Computed values

cyclo[CH2CH2CH2CH2CH2CH2] adsorbed on Ru(0001)
functional: rev-vdW-DF2
zero-point energy change on adsorption: -0.09 eV
net Bader charge on the adsorbate: 0.04 e
work function change on adsorption (one adsorbate per 1.02 nm²): -0.94 eV
highest harmonic wavenumber of the adsorbate: 2973 cm-1

SiF2I2 adsorbed on Si-terminated C54-TiSi2(111)
functional: rev-vdW-DF2
zero-point energy change on adsorption: 0.02 eV
net Bader charge on the adsorbate: -0.03 e
work function change on adsorption (one adsorbate per 1.36 nm²): 0.08 eV
highest harmonic wavenumber of the adsorbate: 912 cm-1

AlClI2* on Al/Co-terminated CoAl(110)
functional: rev-vdW-DF2
remark: an adsorbate has partly split; some starts fell apart, so it may be short-lived
zero-point energy change on adsorption: 0.01 eV
net Bader charge on the adsorbate: 0.07 e
work function change on adsorption (one adsorbate per 0.91 nm²): -0.11 eV
highest harmonic wavenumber of the adsorbate: 538 cm-1

CH2CHNH2* on Si-terminated NiSi2(111)
functional: rev-vdW-DF2
zero-point energy change on adsorption: 0.08 eV
net Bader charge on the adsorbate: -1.15 e
work function change on adsorption (one adsorbate per 1.15 nm²): -0.95 eV
highest harmonic wavenumber of the adsorbate: 3344 cm-1

CH3F* on Si-terminated Mo3Si(110)
functional: rev-vdW-DF2
zero-point energy change on adsorption: 0.03 eV
net Bader charge on the adsorbate: -0.04 e
work function change on adsorption (one adsorbate per 1.35 nm²): -0.41 eV
highest harmonic wavenumber of the adsorbate: 3063 cm-1

CH3NCH2 adsorbed on Al/Rh-terminated RhAl(110)
functional: rev-vdW-DF2
zero-point energy change on adsorption: 0.05 eV
net Bader charge on the adsorbate: -0.76 e
work function change on adsorption (one adsorbate per 1.01 nm²): -0.46 eV
highest harmonic wavenumber of the adsorbate: 2975 cm-1

CH3NH2* on Al-terminated RuAl(100)
functional: rev-vdW-DF2
remark: the program warned about an electronic state
zero-point energy change on adsorption: 0.08 eV
net Bader charge on the adsorbate: -0.11 e
work function change on adsorption (one adsorbate per 1.07 nm²): -0.77 eV
highest harmonic wavenumber of the adsorbate: 3371 cm-1

CH3C(CH2)CH3 adsorbed on Al-terminated θ-CuAl2(001)
functional: rev-vdW-DF2
zero-point energy change on adsorption: -0.01 eV
net Bader charge on the adsorbate: -1.37 e
work function change on adsorption (one adsorbate per 1.46 nm²): -0.03 eV
highest harmonic wavenumber of the adsorbate: 2967 cm-1

C2H4 adsorbed on the Ir (111) facet
functional: rev-vdW-DF2
zero-point energy change on adsorption: 0.06 eV
net Bader charge on the adsorbate: -0.10 e
work function change on adsorption (one adsorbate per 1.03 nm²): -0.42 eV
highest harmonic wavenumber of the adsorbate: 3033 cm-1

cyclo[CH2CHCHCH2CHCHCHCH] adsorbed on Cu(111)
functional: rev-vdW-DF2
zero-point energy change on adsorption: -0.02 eV
net Bader charge on the adsorbate: -0.25 e
work function change on adsorption (one adsorbate per 0.9 nm²): -1.33 eV
highest harmonic wavenumber of the adsorbate: 3028 cm-1

Al(N(CH3)2)2(CH3) adsorbed on Al-terminated Al3Ti(110)
functional: rev-vdW-DF2
zero-point energy change on adsorption: 0.06 eV
net Bader charge on the adsorbate: -0.88 e
work function change on adsorption (one adsorbate per 1.4 nm²): -0.60 eV
highest harmonic wavenumber of the adsorbate: 3011 cm-1

SiI2* on Si-terminated NbSi2(10-12)
functional: rev-vdW-DF2
remark: the surface itself rearranges; some starts fell apart, so it may be short-lived
zero-point energy change on adsorption: 0.02 eV
net Bader charge on the adsorbate: -0.41 e
work function change on adsorption (one adsorbate per 1.53 nm²): 0.03 eV
highest harmonic wavenumber of the adsorbate: 312 cm-1

AlCl2F* on Al/Ni-terminated NiAl(110)
functional: rev-vdW-DF2
zero-point energy change on adsorption: 0.01 eV
net Bader charge on the adsorbate: -0.35 e
work function change on adsorption (one adsorbate per 0.94 nm²): 0.58 eV
highest harmonic wavenumber of the adsorbate: 549 cm-1

C2H4 adsorbed on the Mo (321) facet
functional: rev-vdW-DF2
zero-point energy change on adsorption: -0.04 eV
net Bader charge on the adsorbate: -0.92 e
work function change on adsorption (one adsorbate per 1.11 nm²): -0.24 eV
highest harmonic wavenumber of the adsorbate: 2683 cm-1

CH3CH(CH3)NH2 adsorbed on Ni/Si-terminated NiSi(111)
functional: rev-vdW-DF2
zero-point energy change on adsorption: 0.08 eV
net Bader charge on the adsorbate: -0.01 e
work function change on adsorption (one adsorbate per 1.16 nm²): -1.18 eV
highest harmonic wavenumber of the adsorbate: 3300 cm-1

BH2F adsorbed on the Rh (211) facet
functional: rev-vdW-DF2
remark: some starts fell apart, so it may be short-lived
zero-point energy change on adsorption: -0.05 eV
net Bader charge on the adsorbate: -0.01 e
work function change on adsorption (one adsorbate per 1.07 nm²): 0.13 eV
highest harmonic wavenumber of the adsorbate: 1756 cm-1

MoF5 adsorbed on Si-terminated hexagonal MoSi2(10-11)
functional: rev-vdW-DF2
remark: the surface itself rearranges
zero-point energy change on adsorption: 0.02 eV
net Bader charge on the adsorbate: -2.23 e
work function change on adsorption (one adsorbate per 1.07 nm²): 0.43 eV
highest harmonic wavenumber of the adsorbate: 622 cm-1

SiCl3CH3 adsorbed on the W (110) facet
functional: rev-vdW-DF2
zero-point energy change on adsorption: 0 eV
net Bader charge on the adsorbate: -0.09 e
work function change on adsorption (one adsorbate per 1.14 nm²): -0.81 eV
highest harmonic wavenumber of the adsorbate: 3031 cm-1

CH3NCH2 adsorbed on Co(0001)
functional: rev-vdW-DF2
zero-point energy change on adsorption: 0.01 eV
net Bader charge on the adsorbate: -0.49 e
work function change on adsorption (one adsorbate per 0.85 nm²): -0.91 eV
highest harmonic wavenumber of the adsorbate: 2979 cm-1

SiH4 on a ScSi(010) surface terminated by both Sc and Si atoms (indexed with c < a < b)
functional: rev-vdW-DF2
zero-point energy change on adsorption: -0.01 eV
net Bader charge on the adsorbate: -0.95 e
work function change on adsorption (one adsorbate per 1.16 nm²): 0.86 eV
highest harmonic wavenumber of the adsorbate: 2076 cm-1

CpH on the Co/Si-terminated CoSi2(110) surface
functional: rev-vdW-DF2
zero-point energy change on adsorption: 0.05 eV
net Bader charge on the adsorbate: -1.17 e
work function change on adsorption (one adsorbate per 1.21 nm²): -0.63 eV
highest harmonic wavenumber of the adsorbate: 3101 cm-1

Ni(CO)4 adsorbed on the Ni (111) facet
functional: rev-vdW-DF2
remark: some starts fell apart, so it may be short-lived
zero-point energy change on adsorption: -0.02 eV
net Bader charge on the adsorbate: -0.58 e
work function change on adsorption (one adsorbate per 0.85 nm²): 0.32 eV
highest harmonic wavenumber of the adsorbate: 2072 cm-1

CH3C(CH3)O adsorbed on N/Ti-terminated TiN(100)
functional: rev-vdW-DF2
zero-point energy change on adsorption: 0.02 eV
net Bader charge on the adsorbate: -0.95 e
work function change on adsorption (one adsorbate per 1.07 nm²): 0.55 eV
highest harmonic wavenumber of the adsorbate: 2985 cm-1

SiCl3CH3* on Si-terminated TaSi2(10-12)
functional: rev-vdW-DF2
zero-point energy change on adsorption: 0.01 eV
net Bader charge on the adsorbate: -0.05 e
work function change on adsorption (one adsorbate per 1.53 nm²): 0.03 eV
highest harmonic wavenumber of the adsorbate: 3033 cm-1